L12 InPt3 in Pm-3m, -0.8% uniaxial strain along [110] by r2SCAN => density 17.95 g/cm^3, average nearest-neighbour interatomic distance 2.819 angstrom, minimum distance from Pt to its nearest neighbors 2.819 angstrom, largest Pt–ligand distance in the first coordination shell 2.846 angstrom, mean lateral strain ε_lat 0.278 %; vs experiment: unstrained InPt3 (yixunite, Pm-3m): density 18.33 g/cm³ (given as specific gravity)
Pd4W in I4/m by r2SCAN => density 13.61 g/cm^3, average nearest-neighbour interatomic distance 2.718 angstrom, unit-cell parameter a 6.224 angstrom, c 3.839 angstrom, avg. NN distance at the Pd site (12 neighbors) 2.764 angstrom
CaS2C2O6Br6 in R-3 by rev-vdW-DF2 => density 3.399 g/cm^3, average nearest-neighbour interatomic distance 1.735 angstrom, unit-cell parameter a 5.917 angstrom, c 34.01 angstrom, mean distance between the Br site and its first-shell neighbors 1.948 angstrom
SiSeS in Pm by HSE06+D3 => density 2.732 g/cm^3, average nearest-neighbour interatomic distance 2.177 angstrom, unit-cell parameter a 5.712 angstrom, length of lattice vector b 5.688 angstrom, c 10.41 angstrom, lattice parameter β (conventional cell) 90.14 °; vs experiment: SiSeS (phase not stated): density 2.67 g/cm³ (orthorhombic, shock-synthesised, X-ray density)
Pt3Ti2 in Cmcm by r2SCAN => density 14.51 g/cm^3, average nearest-neighbour interatomic distance 2.638 angstrom, unit-cell parameter a 14.18 angstrom, length of lattice vector b 4.751 angstrom, c 4.628 angstrom, avg. NN distance at the Pt site (12 neighbors) 2.815 angstrom
C16H12N8Se2 in P-1 by HSE06+D3 => density 1.912 g/cm^3, average nearest-neighbour interatomic distance 1.193 angstrom, unit-cell parameter a 5.590 angstrom, length of lattice vector b 7.806 angstrom, c 9.837 angstrom, avg. NN distance at the Se site (2 neighbors) 1.871 angstrom
Au3TeF8 in C222 by PBEsol => density 6.432 g/cm^3, average nearest-neighbour interatomic distance 2.116 angstrom, unit-cell parameter a 5.603 angstrom, length of lattice vector b 10.94 angstrom, c 7.333 angstrom, avg. NN distance at the Au site (6 neighbors) 2.446 angstrom
InKSe in Cmcm by PBEsol => density 4.184 g/cm^3, average nearest-neighbour interatomic distance 2.933 angstrom, unit-cell parameter a 4.001 angstrom, length of lattice vector b 17.70 angstrom, c 5.223 angstrom, avg. NN distance at the Se site (2 neighbors) 2.736 angstrom